According to PBEsol ΔSCF on r²SCAN+rVV10 geometries, a Cl atom (in Cl5Si2; bonded to Si, and to Hf of the surface) of the adsorbed product of the step O-H* + Si2Cl6 → O-Si(SiCl3)Cl2* + HCl (SiCl3 = trichlorosilyl) on hydroxylated monoclinic HfO2(001), with 7.6 bridging OH per nm² (coverage 0.95 per nm²) (remark: its lab check passed, but had no case like this; the product may have lower forms) has a Cl 2p3/2 binding energy (referenced to the vacuum level of the adsorbate-free surface, calibrated to one measured line) of 204.60 eV.

At the r²SCAN ΔSCF on r²SCAN+rVV10 geometries level, a Cl atom (bonded to Si of the surface) of reacted MoO2Cl2 (split into ClMoO2 (on Si) and Cl (on Si)) on bare Si(111), with adatoms and rest atoms (2×2) (surface concentration Γ = 0.65 nm⁻²) (remark: its lab check passed, but had no case like this; the real surface's full reconstruction is left out; other products may be lower; less sure, as electrons probably drifted into a level that the hole pulls down) shows a Cl 2p3/2 binding energy (referenced to the vacuum level of the adsorbate-free surface, calibrated to one measured line) of 203.86 eV.

At the PBEsol ΔSCF on r²SCAN+rVV10 geometries level, a Cl atom (bonded to Al of the surface) of the adsorbed product of the step BCl3 → BCl2* + Cl* on clean (0001) face of Al2O3 in the alpha phase (surface concentration Γ = 0.73 nm⁻²) (remark: its lab check passed, but had no case like this; the product may have lower forms) shows a Cl 2p3/2 binding energy (referenced to the vacuum level of the adsorbate-free surface, calibrated to one measured line) of 203.27 eV.

At the PBEsol ΔSCF on r²SCAN+rVV10 geometries level, a Cl atom (in BCl2; bonded to B; one of 2 alike) of reacted BCl3 (split into BCl2F (with F from the slab, with no bond to the surface) and Cl (on Al)) on AlN(10-10), with one F on each top Al and one H on each top N (coverage 1.08 per nm²) (remark: its lab check passed, but had no case like this; other products may be lower) shows a Cl 2p3/2 binding energy (referenced to the vacuum level of the adsorbate-free surface, calibrated to one measured line) of 206.34 eV.

According to HSE06 ΔSCF on r²SCAN+rVV10 geometries, a Cl atom (in Cl3Hf; bonded to Hf, and to Ga of the surface; one of 2 alike) of reacted HfCl4 (split into Cl3Hf (on Ga and O) and Cl (on Ga)) on bare β-Ga2O3(010) (coverage 0.73 per nm²) (remark: its lab check passed, but had no case like this; the surface is metastable, as it has a lower form; other products may be lower) has a Cl 2p3/2 binding energy (referenced to the vacuum level of the adsorbate-free surface, calibrated to one measured line) of 204.71 eV.

According to r²SCAN ΔSCF on r²SCAN+rVV10 geometries, a Cl atom (bonded to Ge of the surface; accepting an H bond from O) of reacted ZrCl4 (split into Cl3HOZr (with OH from the slab, on O) and Cl (on Ge)) on Ge(100)-(2×1) with every dimer capped by one OH and one H, the OH groups aligned on one side of the row (surface concentration Γ = 0.78 nm⁻²) (remark: its lab check passed, but had no case like this; other products may be lower) has a Cl 2p3/2 binding energy (referenced to the vacuum level of the adsorbate-free surface, calibrated to one measured line) of 203.43 eV.

According to r²SCAN ΔSCF on r²SCAN+rVV10 geometries, a Cl atom (in Cl2Ge; bonded to Ge; one of 2 alike) of the adsorbed product of the step O-H* + O-GeCl3* → (O)2GeCl2* + HCl (earlier: GeCl4 binds at O-H and loses Cl as HCl) on amorphous SiO2 with 4.1 OH per nm² (coverage 0.69 per nm²) (remark: its lab check passed, but had no case like this; one small patch, and a learned potential made the glass; the surface is metastable, as it has a lower form; the product may have lower forms) has a Cl 2p3/2 binding energy (referenced to the vacuum level of the adsorbate-free surface, calibrated to one measured line) of 205.84 eV.

At the RPBE ΔSCF on r²SCAN+rVV10 geometries level, a Cl atom (in Cl4W; bonded to W, and to Ti of the surface; one of 4 alike) of reacted WCl5 (split into Cl4W (on Si and Ti) and Cl (on Ti)) on clean (001) face of TiSi2 in the C54 structure (surface concentration Γ = 0.64 nm⁻²) (remark: its lab check passed, but had no case like this; the thin slab distorts; the surface is metastable, as it has a lower form; other products may be lower) shows an EB(Cl 2p3/2) (EF = 0, calibrated to one experimental line) of 198.91 eV.

At the r²SCAN ΔSCF on r²SCAN+rVV10 geometries level, a Cl atom (in Cl2Sb; bonded to Sb; one of 2 alike) of the adsorbed product of the step N-H* + SbCl3 → N-SbCl2* + HCl on β-Si3N4(0001) (6.0 NH2/nm², 6.0 NH/nm²) (surface concentration Γ = 0.67 nm⁻²) (remark: its lab check passed, but had no case like this; the product may have lower forms; less sure, as electrons probably drifted into a level that the hole pulls down) shows a Cl 2p3/2 binding energy (referenced to the vacuum level of the adsorbate-free surface, calibrated to one measured line) of 203.20 eV.